Calculations on dilute substitutional zirconium on the titanium site (ZrTi) in C3 N1 Ti4 (Pm-3m) with r2SCAN yield a heat of solution at saturation of 0.58 eV and a change of volume of 6.2 Å³ per solute atom.
Calculations on a dilute Sn solute in Au3 Ca1 Ga1 (Pa-3) with r2SCAN (remark: it replaces Ga) yield a heat of solution at saturation of 0.12 eV and a change of volume of 4.4 Å³ per solute atom.
With r2SCAN, we obtain for a dilute Mn solute in epsilon-Cu3Sn (Pmmn) (remark: it replaces Sn) a heat of solution at saturation of 0.26 eV, a change of volume of -6.0 Å³ per solute atom and a solute moment of 4.1 μB.
Calculations on a dilute Cu solute in Hf1 Mn1 Sb2 (P-3m1) with r2SCAN (remark: it replaces Mn) yield a heat of solution at saturation of 0.47 eV and a change of volume of -5.5 Å³ per solute atom.
With r2SCAN, we obtain for dilute substitutional boron on the silicon site (BSi) in dihafnium silicide (I4/mcm) a heat of solution at saturation of 0.81 eV and a change of volume of -7.5 Å³ per solute atom.
With r2SCAN, we obtain for a dilute Si solute in In1 N1 Ti3 (Pm-3m) (remark: it replaces In) a heat of solution at saturation of 1.14 eV and a change of volume of -7.8 Å³ per solute atom.
Calculations on a dilute Mg solute in titanium trialuminide (I4/mmm) with r2SCAN (remark: it replaces Ti) yield a heat of solution at saturation of 0.50 eV and a change of volume of 6.0 Å³ per solute atom.
Calculations on a dilute Sr solute in C54 TiGe2 (Fddd) with r2SCAN (remark: it replaces Ti) yield a heat of solution at saturation of 3.90 eV and a change of volume of 24.3 Å³ per solute atom.
Calculations on dilute substitutional boron on the germanium site (BGe) in scandium digermanide (Cmcm) with r2SCAN yield a heat of solution at saturation of 1.75 eV and a change of volume of -10.1 Å³ per solute atom.
Calculations on a dilute Te solute in CuAl2-type iron hemiboride with r2SCAN (remark: it replaces Fe) yield a heat of solution at saturation of 4.58 eV and a change of volume of 8.2 Å³ per solute atom.
Calculations on a dilute Al solute in B6 Ni12 Y1 (R-3m) with r2SCAN (remark: it replaces Ni) yield a heat of solution at saturation of 0.50 eV and a change of volume of 2.9 Å³ per solute atom.
With r2SCAN, we obtain for a dilute Pt solute in α-tungsten silicide (remark: it replaces W) a heat of solution at saturation of 2.55 eV and a change of volume of 2.7 Å³ per solute atom.